At the r²SCAN ΔSCF on r²SCAN+rVV10 geometries level, a surface Ru atom (bonded to H, 6 Al and 4 Ru, and to C of the adsorbate; 0.1 Å above the adsorbate-free surface's top heavy atom) beside reacted HCOOH (split into CHO2 (on Al and Ru) and H (on Ru)) on clean (110)-oriented RuAl surface (coverage 1.00 per nm²) (remark: its lab check passed, but had no case like this; other products may be lower) shows a core-level Ru 3d5/2 binding-energy shift (relative to the substrate's own line) of 0.51 eV, an initial-state part of the Ru 3d5/2 shift (relative to the substrate's own line) of 0.45 eV and a final-state (screening) part of the Ru 3d5/2 shift (relative to the substrate's own line) of 0.06 eV.